Calculated properties

formula	system	method	remark	result
the reaction NH3* → NH2* + H* on Ru(0001) precovered with 1.3 (EtCp) per nm²	1.59 nm² cell	optB88-vdW//rev-vdW-DF2	the same calculation in rev-vdW-DF2 missed its lab check on clean surfaces' barriers; any barrier to entering the layer is left out	apparent activation barrier, referenced to the gas-phase reactant 0.28 eV
the reaction Al(CH3CH(CH2)CH3)2I* → Al(CH3CH(CH2)CH3)2* + I* on Al/Sc-terminated Al3Sc(111)	-	rev-vdW-DF2	this method missed its lab check	apparent activation barrier, referenced to the gas-phase reactant -2.05 eV
surface reaction MoO₂Cl₂_ads → MoO₂Cl_ads + Cl_ads on Mo(110) with 5.3 × 10¹⁴ cm⁻² of preadsorbed H	supercell area of 1.12 nm²	rev-vdW-DF2	this method missed its lab check on clean surfaces' barriers	apparent activation barrier, referenced to the gas-phase reactant -4.45 eV; ΔEa,app (covered − clean), with gas-phase reference states 0.03 eV
*N₂H₄ → *NH₂NH + *H on NH*-precovered Rh(111), 4.0 NH* nm⁻²	supercell area of 1.01 nm²	rev-vdW-DF2	this method missed its lab check on clean surfaces' barriers; any barrier to entering the layer is left out	apparent activation barrier, referenced to the gas-phase reactant -0.40 eV
reaction SiHF₃* → SiF₃* + H* on Ru/Si-terminated CsCl-type RuSi(110)	-	rev-vdW-DF2	this method missed its lab check; the path may rise further; it probably has a faster way to split; only an estimate, as no saddle converged	apparent activation barrier, referenced to the gas-phase reactant -0.16 eV
surface reaction CH₃OH_ads → CH₃O_ads + H_ads on Ir(111) with 13.6 × 10¹⁴ cm⁻² of preadsorbed F	supercell area of 1.03 nm²	RPBE//rev-vdW-DF2	any barrier to entering the layer is left out	apparent activation barrier, referenced to the gas-phase reactant 0.86 eV
reaction AlH3(N(CH3)3)* → AlH2(N(CH3)3)* + H* on Al-terminated θ-CuAl2(001) precovered with 8.2 Cl per nm²	supercell area of 1.46 nm²	RPBE//rev-vdW-DF2	the saddle has no imaginary mode on a rigid slab; the surface itself rearranges; the layer rearranges into a higher form than its reference, and a lower one may exist; any barrier to entering the layer is left out	apparent activation barrier, referenced to the gas-phase reactant -0.14 eV
TiBr₄* → TiBr₃* + Br* on Si-terminated C54-TiSi₂(111) with 17.6 Ti/nm² preadsorbed	supercell area of 1.36 nm²	RPBE//rev-vdW-DF2	-	apparent activation barrier, referenced to the gas-phase reactant -4.16 eV